First-principles data

crystal & system & functional & remark & isotropic component of the ⁹¹Zr hyperfine tensor [MHz] \\
\hline
baddeleyite (zirconium(IV) oxide) & Ge atom occupying a Zr lattice site complexed with a Sr atom occupying a Zr lattice site, charge -1, spin 1/2, about C1 symmetry, nucleus: Zr with 7 O at 2.07 to 2.21 Å, 2.16 Å from the atom with the most spin & HSE06 & this charge is never the stable one; the isotropic part is numerically unsure by about 3 MHz; the isotropic part lacks core polarization & 6.06 \\
wurtzite aluminium nitride & Ca atom occupying an Al lattice site complexed with a Zr atom occupying an Al lattice site, charge -1, spin 1/2, about Cs symmetry, nucleus: Zr with 5 N at 2.07 to 2.73 Å, part of the defect and with the most spin & r²SCAN on HSE06 geometries & hardly checked against measurements for such a metal; much of the isotropic part may be the PAW potential's error; the isotropic part is numerically unsure by about 3 MHz; the orbital term is left out, and may be large; the isotropic part lacks core polarization; in a test radical the isotropic part was over 25% off the all-electron value & 14.3 \\